CuGaGeTe4 (space group I-4) was studied in DFT (r2SCAN), where its net magnetization equals 0.00 μ_B/atom.

Within DFT (r2SCAN), SnHf₃N (space group Cmcm) is found to have a bulk modulus K of 155 GPa.

Hf₈C₅ (space group R3̄m) was studied in r2SCAN, quasi-harmonic to first order, where its αV/3 at 300 K (r2SCAN) equals 5.0 ppm/K, its average linear thermal expansion coefficient from 300 to 1000 K calculated with r2SCAN equals 5.84 ppm/K, its average Grüneisen parameter at 300 K (r2SCAN) equals 1.18 and its constant-volume thermal pressure coefficient at 300 K from the r2SCAN functional equals 2.62 MPa/K.

Within hybrid DFT (HSE06), GaSiTe (space group R3̄m) is found to have a hole Fermi surface complexity factor (HSE06) of 1.4, a HSE06 hole effective mass along the lightest direction of 0.13 m_e, a HSE06 hole effective mass along the heaviest direction of 0.66 m_e, a smallest HSE06-calculated vertical energy distance from the hole band to the next band near the VB edge of 0.52 eV, an assured hole Fermi surface complexity factor (HSE06) of 1.4 and an assured HSE06 hole DOS effective mass of 0.35 m_e.

CdSiN₂ (space group Pna2₁) was studied in r2SCAN+rVV10, where its r2SCAN-BTE κl ∥ a at 300 K equals 24.83 W/(m K), its lattice thermal conductivity along the b axis at 300 K (BTE, r2SCAN) equals 28.45 W/(m K), its c-axis κ_lat at 300 K from first-principles Boltzmann transport (r²SCAN) equals 29.79 W/(m K), its phonon mean free path at 50% cumulative lattice thermal conductivity at 300 K (BTE, r2SCAN) equals 435.0 nm, its Tr(κL)/3 of the isotopically pure material at 300 K (BTE, r2SCAN functional) equals 28.95 W/(m K) and its four-phonon (4ph) share of scattering among the phonons responsible for heat transport at 300 K from the Peierls–Boltzmann equation in r2SCAN equals 5.6 %.

Within r2SCAN+rVV10, the (0001) face of RuMoNb₆ (space group R3̄m) is found to have a surface formation energy of 2.99 J m⁻².

D022 titanium trialuminide was studied in r2SCAN, for the best-conducting or the mean polarisation (remark: above a zero of ε1 at 0.97 eV that is too damped to count), where its first plasmon energy Ep (best-conducting or mean polarisation) equals 16.70 eV.

Within DFT (r2SCAN), ZrSc₂N₂ (space group Immm) is found to have a phonon-limited resistivity at 300 K along the most conductive direction (r2SCAN, with any spin-orbit correction) of 19.58 μΩ·cm.

ullmannite-type NiSbSe was studied in r2SCAN+rVV10, where its ΔEf equals -0.33 eV per atom.

anti-Ruddlesden-Popper Ca₄P₂O was studied in HSE06+D3, where its volume equals 20.6 Å^3/atom.

In the lab, CuGaS2 (I-42d) shows a band gap of 2.4 eV (chalcopyrite, 300 K). Within DFT (r2SCAN), chalcopyrite copper gallium sulfide is found to have a theoretical minimum direct band gap of 1.23 eV.

Within r2SCAN+rVV10, AsTeS3 (space group P21/m) is found to have a ΔEf of 0.05 eV per atom.

The (011) face of Ta₂AsO₆F (space group Imma) was studied in DFT (r2SCAN) (remark: perhaps lowered by a distortion), where its surface formation energy equals 0.17 J m⁻².

AlHf₂Si (space group Amm2) was studied in anisotropic Eliashberg theory in r2SCAN, where its Tc (anisotropic Eliashberg, r2SCAN) equals 0.0 K.

Within r2SCAN+U, CoTe₆O₁₃ (space group R3̄) is found to have a net magnetization of 0.00 μ_B/atom.

Within hybrid DFT (HSE06), lithium cyanamide (space group I4/mmm) is found to have a theoretical VBM–CBM gap of 4.89 eV.

Within a fit to the RPA's screening (on r2SCAN's bands), ZnBi₂O₄ (space group C2/m) is found to have a range-separation parameter μ of 1.34 Å⁻¹.

Within AMSET without the carriers' screening of phonons (r2SCAN's bands fitted to HSE06's, with spin-orbit coupling), AlCdON (space group Pmc2₁) is found to have a fraction of hole scattering due to polar phonons in the pure crystal at 300 K of 68 %, a p-type power factor anisotropy at 300 K (AMSET, best-axis peak over worst-axis value at the same doping) of 3.3, a maximum p-type power factor along the best axis at 300 K from AMSET of 7.8 μW/(cm K²), a σ (p = 10¹⁹ cm⁻³, 300 K, AMSET) of 20 S/cm and an AMSET carrier mobility at a p-type doping level of 10¹⁹ cm⁻³ and T = 300 K of 12 cm²/Vs.

Hg3BeTe4 (space group P-43m) was studied in Boltzmann equation in r2SCAN+rVV10, where its ratio of maximum to minimum directional lattice thermal conductivity at 300 K from the Boltzmann transport equation with the r2SCAN functional equals 1.00, its κ_lat along the lowest-conductivity axis (T = 300 K, BTE, r²SCAN) equals 0.77 W/(m K), its mean phonon Γ/ω (r2SCAN+vdW, 300 K) equals 6.8 % and its orientation-averaged phonon thermal conductivity at 300 K from r²SCAN Boltzmann transport calculations equals 0.77 W/(m K).

Within DFT (r2SCAN), strontium nickelate (space group P6₃mc) is found to have a volumetric mass density of 5.39 g/cc, an E_hull (compound itself excluded from the hull) of 16 meV per atom and an E_coh of 4.93 eV per atom.

Within DFT (r2SCAN), Sc5GeS5 (space group C2/m) is found to have a r2SCAN square-wire resistivity ρ (w = 8 nm, T = 300 K, any SOC correction included) of 44.1 μΩ·cm, a τ_Drude (300 K, r2SCAN, SOC-corrected where applicable) of 21.5 fs, an electron-phonon resistivity at 77 K in the Ziman approximation of 2.32 μΩ·cm, a r2SCAN plasma energy including any spin-orbit correction of 2.95 eV, a temperature coefficient of the phonon-limited resistivity at 300 K (r2SCAN, with any spin-orbit correction) of 0.401 % per K and a maximum-to-minimum directional resistivity ratio from r2SCAN with any spin-orbit coupling correction of 1.27.

Within r2SCAN+U, NaMn2Mo2O10H3 (space group C2/m) is found to have a shear modulus of 29 GPa and a tensile modulus of 74 GPa.

Ag2CdSiS4 (space group Pmn21) was studied in r2SCAN+rVV10, where its bulk modulus K equals 64 GPa.

Within r2SCAN+rVV10, K₂Si₂S₅ (space group C2/c) is found to have a shear modulus of 9 GPa and a tensile modulus of 24 GPa.

Within DFT (r2SCAN), the (107) surface of Fe5Co4 (space group I4/mmm) is found to have a surface formation energy of 2.77 J m⁻².

MoTaSe₄ (space group P6̄m2) was studied in r2SCAN, from the optical spectrum, where its intraband plasma frequency equals 2.04 eV.

Ti2ReHg (space group P4/mmm) was studied in the Boltzmann equation for a metal (on r2SCAN's electron-phonon coupling, with PBEsol's spin-orbit correction), where its electron MFP at 300 K (r²SCAN, incl. SOC correction if any) equals 4.4 nm, its phonon contribution to the electrical resistivity at 300 K equals 32.88 μΩ·cm, its r2SCAN square-wire resistivity ρ (w = 8 nm, T = 300 K, any SOC correction included) equals 42.5 μΩ·cm, its τ_Drude (300 K, r2SCAN, SOC-corrected where applicable) equals 10.9 fs, its maximum-to-minimum directional resistivity ratio from r2SCAN with any spin-orbit coupling correction equals 1.09 and its phonon-limited resistivity at 300 K along the most conductive direction (r2SCAN, with any spin-orbit correction) equals 31.95 μΩ·cm.

FeAl6 (space group Cmcm) was studied in DFT (r2SCAN), where its shear modulus equals 67 GPa and its tensile modulus equals 169 GPa.

Within ensemble Monte Carlo (on r2SCAN's valleys corrected by HSE06), GaMgAgSe₃ (space group Cm) is found to have an average electron transit velocity for the first 50 nm traveled in a 100 kV/cm field of 3.29 10⁷ cm/s and a drift velocity of electrons in an electric field of 100 kV/cm of 1.29 10⁷ cm/s.

Within r2SCAN+rVV10, Ga₄HgSb₄Te (space group Cm) is found to have a volumetric mass density of 6.14 g/cc, an E_hull (compound itself excluded from the hull) of 15 meV per atom and an E_coh of 2.85 eV per atom.

LuBiO3 (space group R3c) was studied in r2SCAN+rVV10, where its volume equals 14.9 Å^3/atom.

Within DFT (r2SCAN), GaPd₂Sm (space group Pnma) is found to have a shear modulus of 35 GPa and a tensile modulus of 96 GPa.